First-principles data

According to r²SCAN ΔSCF on r²SCAN+rVV10 geometries, a Cl atom (bonded to B) of intact adsorbed BCl3 on amorphous HfO2 with 6.7 F per nm² (coverage 0.84 per nm²) (remark: not checked against measurements; one small patch, and a learned potential made the glass; the surface is metastable, as it has a lower form) has a Cl 2p3/2 binding energy shift relative to Cl bonded to B in gas-phase BCl3 of -2.32 eV, an initial-state contribution to the Cl 2p3/2 core-level shift relative to Cl bonded to B in gas-phase BCl3 of -1.00 eV and a core-hole screening part of the Cl 2p3/2 CLS relative to Cl bonded to B in an isolated BCl3 molecule of -1.32 eV.

At the PBEsol ΔSCF on r²SCAN+rVV10 geometries level, a Cl atom (bonded to Si of the surface) of reacted HCl (split into Cl (on Si) and H (on N)) on bare (10-10)-oriented β-Si3N4 surface (coverage 0.76 per nm²) (remark: not checked against measurements; other products may be lower) shows a Cl 2p3/2 binding energy shift relative to Cl bonded to H in gas-phase HCl of -1.96 eV.

At the PBEsol ΔSCF on r²SCAN+rVV10 geometries level, a Cl atom (bonded to 3 Co of the surface) of the adsorbed product of the step TiCl4 → TiCl3* + Cl* on uncovered (0001) face of cobalt (coverage 1.19 per nm²) (remark: not checked against measurements; the product may have lower forms) shows a Cl 2p3/2 binding energy shift relative to Cl bonded to Ti in gas-phase TiCl4 (work function of the adsorbate-free surface added) of -2.23 eV.

At the r²SCAN ΔSCF on r²SCAN+rVV10 geometries level, a Cl atom (in Cl3Ta; bonded to Ta; accepting an H bond from O; Cl-Ta 2.37 Å) of the adsorbed product of the step O-H* + O-TaCl4* → (O)2TaCl3* + HCl (earlier: TaCl5 binds at O-H and loses Cl as HCl) on a-SiO2 (4.1 OH/nm²) (coverage 0.69 per nm²) (remark: not checked against measurements; one small patch, and a learned potential made the glass; the surface is metastable, as it has a lower form; the product may have lower forms) shows a Cl 2p3/2 core-level shift vs. the mean of the 5 Cl atoms bonded to Ta in gas-phase TaCl5 of -1.11 eV, an initial-state contribution to the Cl 2p3/2 core-level shift relative to Cl bonded to Ta in gaseous TaCl5, a mean over 5 such atoms of -0.64 eV and a final-state (screening) contribution to the Cl 2p3/2 binding-energy shift relative to Cl bonded to Ta in gaseous TaCl5, averaged over 5 such atoms of -0.47 eV.

According to r²SCAN ΔSCF on r²SCAN+rVV10 geometries, a Cl atom (bonded to Zr, and to Ta of the surface; one of 4 alike) of intact adsorbed ZrCl4 on clean, distorted cubic TaN(100) surface (coverage 0.65 per nm²) (remark: not checked against measurements; the thin slab distorts; the surface is metastable, as it has a lower form; the slab is probably too thin, so it may be 0.4 eV off) has a Cl 2p3/2 binding energy shift relative to Cl bonded to Zr in gas-phase ZrCl4 (work function of the adsorbate-free surface added) of -3.05 eV, a Cl 2p3/2 BE shift, initial-state part (adsorbate-free surface WF added, reference: Cl bonded to Zr in gas-phase ZrCl4) of -0.88 eV and an electronic relaxation part of the work-function-corrected chlorine 2p3/2 XPS shift vs. Cl attached to Zr in ZrCl4 vapour (Φ of the adsorbate-free surface added) of -2.17 eV.

At the HSE06 ΔSCF on r²SCAN+rVV10 geometries level, a Cl atom (bonded to Mo; one of 2 alike) of intact adsorbed MoO2Cl2 on AlN(10-10), with one OH on each top Al and one H on each top N (coverage 1.08 per nm²) (remark: not checked against measurements; the surface is metastable, as it has a lower form) shows a Cl 2p3/2 binding energy shift relative to Cl bonded to Mo in gas-phase MoO2Cl2 of -3.11 eV.

According to RPBE ΔSCF on r²SCAN+rVV10 geometries, a Cl atom (in ClW; bonded to W) of reacted WCl5 (split into ClW (on Ta) and 4 × Cl (on Ta)) on uncovered (110) face of tantalum (coverage 0.81 per nm²) (remark: not checked against measurements; other products may be lower) has a Cl 2p3/2 binding energy shift relative to Cl bonded to H in gas-phase HCl (work function of the adsorbate-free surface added) of -4.44 eV.

According to r²SCAN ΔSCF on r²SCAN+rVV10 geometries, a Cl atom (bonded to Al of the surface) of reacted SiMe3Cl (split into C3H9Si (on O) and Cl (on Al)) on hydroxylated (0001)-oriented α-Al2O3 slab with 5.1 singly coordinated and 5.1 bridging OH groups per nm² (coverage 0.73 per nm²) (remark: not checked against measurements; other products may be lower) has a Cl 2p3/2 core-electron binding energy (CEBE) shift referenced to Cl attached to Si in an isolated Si(CH3)3Cl molecule of -0.29 eV, an initial-state part of the Cl 2p3/2 shift (relative to Cl bonded to Si in gaseous SiMe3Cl) of 0.59 eV and a final-state (screening) part of the Cl 2p3/2 shift (relative to Cl bonded to Si in gaseous SiMe3Cl) of -0.88 eV.